According to WC, triclinic Be2Zn3CdSe3STe2 (P1, #1) (remark: doubtful: it includes the strain energy of another functional's geometry) has an energy of mixing from Be2Zn3CdSe4Te2 and Be2Zn3CdS4Te2 in the P1 structure of 1.850 meV/atom.

According to GGA-PBEsol, trigonal Ga3Al2BAs6 (P3m1, #156) has a bulk modulus of 76 GPa.

At the MACE-MPA-0+D3(BJ) (machine-learned potential) level, triclinic IBrCl2 (P-1, #2) (remark: doubtful: it relaxed to a cell whose proportions differ from the given one's by over 8%) shows a lowest optical phonon at the zone centre (negative if imaginary) of 37.50 cm⁻¹.

At the r²SCAN level, tetragonal SrHfN2 (P4/nmm, #129) (lattice fixed to that of SrTiN2) shows a mean distance to the nearest neighbour of 2.074 Å and a mean distance from the Hf site to its 5 nearest neighbours of 2.049 Å.

According to GGA-PBEsol, tetragonal NaInGeO4 (I-4, #82) (remark: doubtful) has a hole mass (harmonic mean over directions) of 6.059 m_e.

According to optB88-vdW, tetragonal ZrNbRu2 (P4/mmm, #123) has a density of states within about 0.2 eV of the Fermi level of 1.012 states/eV per atom and a mean Fermi velocity of 3.041 10⁵ m/s.

According to optB88-vdW, orthorhombic La2S2Se (Immm, #71) has a volume of 33.6 Å³ per atom.

At the HSE level, rhombohedral La2VNiO6 (R-3, #148) (remark: not the ground state) shows a largest spin moment on one atom of 1.726 μB.